| compound | case | functional | remark | smallest bond length d(Si–Ni) [Å] | longest Si–Ni bond length [Å] | bond distance R(Si–Si) [Å] | distance from surface Si to the bonded N atom of the adsorbate [Å] |
|---|---|---|---|---|---|---|---|
| bare NiSi(010), in the setting Pnma, whose b is the shortest axis | surface Si atom (bonded to 4 Ni and Si, and to N of the adsorbate; level with the adsorbate-free surface's top heavy atom) beside intact adsorbed HNEtMe, coverage 0.89 per nm² | r2SCAN+rVV10 | the thin slab distorts; the surface is metastable, as it has a lower form | 2.24 | 2.41 | 2.47 | 1.95 |